DFT results

Within r2SCAN meta-GGA, Mg₂Ge₃O₈ [C2/m, No. 12] is found to have an a-axis lattice thermal conductivity at 300 K (r2SCAN, phonon BTE) of 14.43 W m-1 K-1, a κ_lat,b (300 K, BTE, r2SCAN) of 18.55 W m-1 K-1, a c-axis lattice thermal conductivity at 300 K from the Boltzmann transport equation with r2SCAN of 24.52 W m-1 K-1, a r2SCAN BTE mean free path Λ50 at 50% thermal conductivity accumulation at 300 K of 83.4 nm, a direction-averaged phonon thermal conductivity of the isotopically pure crystal at 300 K from the Boltzmann transport equation with r2SCAN of 19.56 W m-1 K-1 and a fractional four-phonon contribution to the inverse lifetime of heat-carrying phonons at 300 K from Boltzmann transport theory at the r2SCAN level of 2.6 %.

TiSn4O10 [P-1] was studied in r2SCAN meta-GGA, where its a-axis lattice thermal conductivity at 300 K (r2SCAN, phonon BTE) equals 17.71 W m-1 K-1, its κ_lat,b (300 K, BTE, r2SCAN) equals 19.89 W m-1 K-1, its c-axis lattice thermal conductivity at 300 K from the Boltzmann transport equation with r2SCAN equals 19.63 W m-1 K-1, its r2SCAN BTE mean free path Λ50 at 50% thermal conductivity accumulation at 300 K equals 81.4 nm, its direction-averaged phonon thermal conductivity of the isotopically pure crystal at 300 K from the Boltzmann transport equation with r2SCAN equals 19.75 W m-1 K-1 and its fractional four-phonon contribution to the inverse lifetime of heat-carrying phonons at 300 K from Boltzmann transport theory at the r2SCAN level equals 3.6 %.

RbZn₄P₃ [P4/mmm, No. 123] was studied in r2SCAN+rVV10, where its a-axis lattice thermal conductivity at 300 K (r2SCAN, phonon BTE) equals 3.09 W m-1 K-1, its κ_lat,b (300 K, BTE, r2SCAN) equals 3.09 W m-1 K-1, its c-axis lattice thermal conductivity at 300 K from the Boltzmann transport equation with r2SCAN equals 1.11 W m-1 K-1, its r2SCAN BTE mean free path Λ50 at 50% thermal conductivity accumulation at 300 K equals 18.7 nm, its direction-averaged phonon thermal conductivity of the isotopically pure crystal at 300 K from the Boltzmann transport equation with r2SCAN equals 2.46 W m-1 K-1 and its fractional four-phonon contribution to the inverse lifetime of heat-carrying phonons at 300 K from Boltzmann transport theory at the r2SCAN level equals 15.1 %.

Within r2SCAN+rVV10, ordered Ga₀.₅Al₀.₅Sb [P4̄m2, No. 115] is found to have an a-axis lattice thermal conductivity at 300 K (r2SCAN, phonon BTE) of 43.21 W m-1 K-1, a κ_lat,b (300 K, BTE, r2SCAN) of 43.21 W m-1 K-1, a c-axis lattice thermal conductivity at 300 K from the Boltzmann transport equation with r2SCAN of 38.25 W m-1 K-1, a r2SCAN BTE mean free path Λ50 at 50% thermal conductivity accumulation at 300 K of 1001.9 nm, a direction-averaged phonon thermal conductivity of the isotopically pure crystal at 300 K from the Boltzmann transport equation with r2SCAN of 42.46 W m-1 K-1 and a fractional four-phonon contribution to the inverse lifetime of heat-carrying phonons at 300 K from Boltzmann transport theory at the r2SCAN level of 21.2 %.

Within r2SCAN meta-GGA, Ra4ZrO6 [R-3c] is found to have an a-axis lattice thermal conductivity at 300 K (r2SCAN, phonon BTE) of 1.44 W m-1 K-1, a κ_lat,b (300 K, BTE, r2SCAN) of 1.44 W m-1 K-1, a c-axis lattice thermal conductivity at 300 K from the Boltzmann transport equation with r2SCAN of 2.15 W m-1 K-1, a r2SCAN BTE mean free path Λ50 at 50% thermal conductivity accumulation at 300 K of 10.1 nm, a direction-averaged phonon thermal conductivity of the isotopically pure crystal at 300 K from the Boltzmann transport equation with r2SCAN of 1.68 W m-1 K-1 and a fractional four-phonon contribution to the inverse lifetime of heat-carrying phonons at 300 K from Boltzmann transport theory at the r2SCAN level of 9.7 %.

Within r2SCAN meta-GGA, orthorhombic dicalcium stannide is found to have an a-axis lattice thermal conductivity at 300 K (r2SCAN, phonon BTE) of 1.29 W m-1 K-1, a κ_lat,b (300 K, BTE, r2SCAN) of 1.64 W m-1 K-1, a c-axis lattice thermal conductivity at 300 K from the Boltzmann transport equation with r2SCAN of 1.42 W m-1 K-1, a r2SCAN BTE mean free path Λ50 at 50% thermal conductivity accumulation at 300 K of 12.8 nm, a direction-averaged phonon thermal conductivity of the isotopically pure crystal at 300 K from the Boltzmann transport equation with r2SCAN of 1.47 W m-1 K-1 and a fractional four-phonon contribution to the inverse lifetime of heat-carrying phonons at 300 K from Boltzmann transport theory at the r2SCAN level of 6.8 %.

Ga4SnSb2Te [I-42m] was studied in r2SCAN+rVV10, where its a-axis lattice thermal conductivity at 300 K (r2SCAN, phonon BTE) equals 14.91 W m-1 K-1, its κ_lat,b (300 K, BTE, r2SCAN) equals 14.91 W m-1 K-1, its c-axis lattice thermal conductivity at 300 K from the Boltzmann transport equation with r2SCAN equals 13.34 W m-1 K-1, its r2SCAN BTE mean free path Λ50 at 50% thermal conductivity accumulation at 300 K equals 186.2 nm, its direction-averaged phonon thermal conductivity of the isotopically pure crystal at 300 K from the Boltzmann transport equation with r2SCAN equals 14.64 W m-1 K-1 and its fractional four-phonon contribution to the inverse lifetime of heat-carrying phonons at 300 K from Boltzmann transport theory at the r2SCAN level equals 13.0 %.

Within r2SCAN+rVV10, MgCdTeS [R3m] is found to have an a-axis lattice thermal conductivity at 300 K (r2SCAN, phonon BTE) of 7.84 W m-1 K-1, a κ_lat,b (300 K, BTE, r2SCAN) of 7.84 W m-1 K-1, a c-axis lattice thermal conductivity at 300 K from the Boltzmann transport equation with r2SCAN of 5.22 W m-1 K-1, a r2SCAN BTE mean free path Λ50 at 50% thermal conductivity accumulation at 300 K of 25.7 nm, a direction-averaged phonon thermal conductivity of the isotopically pure crystal at 300 K from the Boltzmann transport equation with r2SCAN of 7.17 W m-1 K-1 and a fractional four-phonon contribution to the inverse lifetime of heat-carrying phonons at 300 K from Boltzmann transport theory at the r2SCAN level of 23.0 %.